DFT results

According to r2SCAN+rVV10, the reaction O-HfCl3* + MeNH2 → O-HfCl2(NHMe)* + HCl (co-reactant's ligand exchange; following O-H* + HfCl4 → O-HfCl3* + HCl; the grafted Hf is bonded to one O and one OH of the surface) on α-cristobalite SiO2(101) with 4.9 single silanols per nm² (1.63 nm² cell) (remark: the saddle may be that of another motion) has a net Bader charge of the reacting Hf atom at the saddle point of 2.54 e, a net Bader charge of the reacting Cl atom at the saddle point of -0.30 e, a net Bader charge of the reacting N atom at the saddle point of -1.32 e and a net Bader charge of the reacting H atom at the saddle point of 0.32 e.
According to r2SCAN+rVV10, the etch step *Hf + *OH + HF(g) → *Hf-F + H2O(g) (HF turning OH into H2O) on hydroxylated monoclinic HfO2(-111), with 2.3 terminal OH and 2.3 bridging OH per nm² (1.31 nm² cell) (remark: the saddle covers only a later part of the step) has a Bader charge of the reacting Hf at the TS of 2.74 e, a Bader charge of the reacting O at the TS of -1.24 e, a Bader charge of the reacting F at the TS of -0.78 e and a Bader charge of the reacting H at the TS of 0.63 e.